DFT results

compound	space group	case	functional	remark	result
GaGe2Sb	I-42d, tetragonal	at 1.5 GPa	MACE-MPA-0 (machine-learned potential)	-	lowest optical-branch frequency at the BZ center (negative for an imaginary mode) 41.56 cm^-1
TiV4W	F-43m, cubic	-	TM	-	electronic DOS in a window of about ±0.2 eV centered on the Fermi energy 1.606 states/eV per atom
Ag4AuSn	C2, monoclinic	-3.6% uniaxial strain along [001]	LDA	-	electronic DOS in a window of about ±0.2 eV centered on the Fermi energy 0.259 states/eV per atom; uniaxial stress σ (positive in tension) -3.599 GPa
InBN2	P-4m2, tetragonal	-	GGA-PBEsol	-	bulk modulus 219 GPa
Ti2V2CN3	Cmmm	-	GGA-PBEsol	-	lowest optical-branch frequency at the BZ center (negative for an imaginary mode) 106.9 cm^-1; electron-phonon coupling constant λ 0.747; electron mean free path at 300 K 2.787 nm
MgCd3S4	R3m, rhombohedral	-4.5% biaxial strain in the (10-10) plane	GGA-PBEsol	-	lowest optical-branch frequency at the BZ center (negative for an imaginary mode) 27.31 cm^-1
GaAl4As5	I-4m2, tetragonal	-	PET-OMAD-S+D3(BJ) (machine-learned potential)	-	Debye temperature from elastic wave velocities 351.9 K
Pd2SeS3	P-3m1, trigonal	-	rVV10	-	elastic modulus C33 56.23 GPa; elastic modulus C44 23.41 GPa; largest normal-mode wavenumber at the simulation cell's Brillouin-zone center 307.3 cm^-1; ΔH_mix relative to PdSe2 (P-3m1) and PdS2 (P-3m1) 0.235 meV atom⁻¹; Poisson's ratio (Hill) 0.293
Cs2SrSnTe4	I-42m, tetragonal	-	HSE	without LO-TO splitting	ω_max(Γ) 184 cm^-1
CdAl2SeTe3	P1, triclinic	+3% uniaxial strain along [010], other dimensions held	GGA-PBEsol	-	lowest optical-branch frequency at the BZ center (negative for an imaginary mode) 51.19 cm^-1; average high-frequency dielectric constant 7.826; polarization-averaged long-wavelength refractive index 2.797
LaAu2ZnGe2	P-3m1, trigonal	-	GGA-PBEsol	-	electronic DOS in a window of about ±0.2 eV centered on the Fermi energy 0.408 states/eV per atom; polarization-averaged intraband plasma energy 4.513 eV; basal-plane Drude plasma energy ħω_p 4.366 eV; bare c-axis plasma frequency ωp,c 4.792 eV; direction-averaged ρλ 15.00 10⁻¹⁶ Ω m²; basal-plane ρλ 16.88 10⁻¹⁶ Ω m²
argutite (germanium dioxide)	-	+1.5% shear strain between [001] and [110]	HSE12s	-	lowest optical-branch frequency at the BZ center (negative for an imaginary mode) 181.5 cm^-1
TiNbCN	P-3m1	-	GGA-PBEsol	without LO-TO splitting	ω_max(Γ) 695 cm^-1
CaMg3O4	Cmmm, orthorhombic	-	r²SCAN	-	Hill shear modulus 109.3 GPa; Young's modulus E in the Hill approximation 264.2 GPa; Poisson's ratio (Hill) 0.208; isotropic aggregate VP 9.184 km s⁻¹; transverse wave speed cT in a polycrystalline solid 5.575 km s⁻¹
Mn3HgTe4	R3m, rhombohedral	-	r²SCAN	not the ground state	electron band mass 0.06 m_e
BeCdZn3Se5	Imm2, orthorhombic	-	HSE	-	calculated smallest valence-to-conduction band gap at the same k-point 2.370 eV
TiZrSnS6	Cm, monoclinic	-0.8% biaxial strain in the (001) plane	optB88-vdW	-	calculated smallest valence-to-conduction band gap at the same k-point 0.685 eV
Li2ThSnSe4	P2/m, monoclinic	-	GGA-PBEsol	-	lowest optical-branch frequency at the BZ center (negative for an imaginary mode) 37.73 cm^-1
Mo2VC	P63/mmc, hexagonal	on the lattice of Ti2VC	SCAN+rVV10	-	total magnetic moment per atom 0.21 Bohr magnetons per atom
Ca2Co3Au	R-3m, rhombohedral	-	r²SCAN	-	heat of formation -0.10 eV/atom
Al2BP3	P3m1	at 4.5 GPa	r²SCAN	-	lowest optical-branch frequency at the BZ center (negative for an imaginary mode) 93.83 cm^-1; direction-averaged lattice contribution to the thermal conductivity at 300 K 40.84 W m-1 K-1; 300 K lattice thermal conductivity (LTC) transverse to the c axis 40.93 W m-1 K-1; κph ∥ c at 300 K 40.66 W m-1 K-1; direction-averaged lattice contribution to the thermal conductivity at 300 K with every element isotopically pure 41.06 W m-1 K-1
HfTiMnNi	P4mm	-	HSE03	-	cell volume per atom 14.5 A^3/atom
Nb3Mo3AgAl	R3, rhombohedral	-	GGA-PBEsol	-	cell volume per atom 16.2 A^3/atom
ScRh2In	Fm-3m, cubic	-	HSE	-	calculated bandgap 0.00 eV
Rb2Au2Se3S	Amm2, orthorhombic	-	r2SCAN+rVV10	-	electron band mass 0.66 m_e
MgSnPSb	I212121, orthorhombic	-	GGA-PBEsol	without LO-TO splitting	ω_max(Γ) 329 cm^-1
TaW2Mo3	P4/mmm	-	r²SCAN	-	electronic DOS in a window of about ±0.2 eV centered on the Fermi energy 0.469 states/eV per atom; polarization-averaged intraband plasma energy 6.998 eV; basal-plane Drude plasma energy ħω_p 7.080 eV; bare c-axis plasma frequency ωp,c 6.831 eV; direction-averaged ρλ 8.611 10⁻¹⁶ Ω m²; basal-plane ρλ 8.573 10⁻¹⁶ Ω m²
La2GaAl2Ge	P-6m2, hexagonal	+0.5% biaxial strain in the (0001) plane	rev-vdW-DF2	-	electronic DOS in a window of about ±0.2 eV centered on the Fermi energy 0.414 states/eV per atom; strain energy 0.595 meV atom⁻¹; average in-plane stress (tensile positive) 0.777 GPa
InAlP2	Pmmn	-	HSE	-	heat of formation -0.17 eV/atom
HfW2N	Cmmm, orthorhombic	-	BLYP	-	electronic DOS in a window of about ±0.2 eV centered on the Fermi energy 0.719 states/eV per atom; Fermi-surface average of vF 3.501 10⁵ m/s
ScTaP2	I41/amd, tetragonal	-	GGA-PBEsol	-	electronic DOS in a window of about ±0.2 eV centered on the Fermi energy 0.470 states/eV per atom
Zr2Au	C2/m, monoclinic	-	HSE	-	heat of formation -0.45 eV/atom